Q: What does LAK on r²SCAN geometries give for an O atom (bonded to 1 In and 2 Ga; 2.84 Å from the defect) at an O vacancy with one H 2.7 Å away (charge -1; as H on metal; the missing O was bonded to 1 In and 2 Ga; the metals nearest to the vacant site are Ga at 0.8 Å, In at 2.3 Å, Ga at 2.8 Å, Ga at 3.2 Å and Ga at 3.5 Å) in indium gallium oxide (amorphous, 1 In per 2 Ga) (remark: such values missed their lab check; a learned potential made the glass; metals trap two of the electrons, and in HSE06 such forms are almost never as stable as charge +1)?
A: The electric quadrupole coupling constant C_Q of the O-17 nucleus is 4.76 MHz.

Q: What does HSE06 on r²SCAN geometries give for an O atom (bonded to 1 Ga and 3 Zn; to 1 Ga and 2 Zn without the defect; 2.71 Å from the defect) at interstitial H (charge +1; as a hydroxyl; nearest metals Ga at 2.3 Å, Zn at 2.4 Å, Zn at 2.5 Å, Ga at 2.7 Å and Ga at 2.8 Å) in gallium zinc oxide (amorphous, 1 Ga per 1 Zn) (remark: such values missed their lab check; a learned potential made the glass)?
A: The electric quadrupole coupling constant C_Q of the O-17 nucleus is -3.90 MHz.